* gas-phase ion-pair formation e⁻ + Hf(NMe2)(OH)2 → Hf(OH)2⁻ + NMe2⁺ (rearranged) + e⁻: ωB97M-V//ωB97X-D3(BJ) (remark: not checked against measurements) thermochemical reaction threshold ΔE(0 K) 9.30 eV
* Ta4N5 [I4/m], Mn on N's site, the lowest of the inequivalent sites, rich limits set by the pure elements or spontaneous vacancies, ignoring other compounds: PBEsol on r²SCAN geometries (remark: not checked against measurements) solution energy of Mn under Ta-rich conditions, relative to bulk Mn 0.96 eV, solution energy of Mn under N-rich conditions, relative to bulk Mn 3.23 eV
* vacancy-compensated Pr-doped HfO2 in the antipolar Pbca structure, 6.25% Pr on cation sites, 1.56% V_O on O sites, stress-free, one quasi-random Hf30Pr2O63 cell: r²SCAN+rVV10 mean Bader charge on Pr atoms 2.23 e, mean Bader charge on Hf atoms 2.73 e, mean Bader charge on O atoms -1.37 e
* hafnon (hafnium orthosilicate), P–N defect pair (P_Si–N_O), charge -2, atom: N with 1 P at 1.56 Å and 2 Hf at 2.11 to 2.14 Å, part of the defect: DFT (r2SCAN) ground-state partial charge on nitrogen from Bader analysis -1.87 e